Calculated properties

According to r²SCAN+U, tetragonal CoNiCa$_2$O$_6$ (I4/m) has a CIE 1976 lightness of 73, a redness (a*) of -4, a yellowness (b*) of -2 and a C* of 5.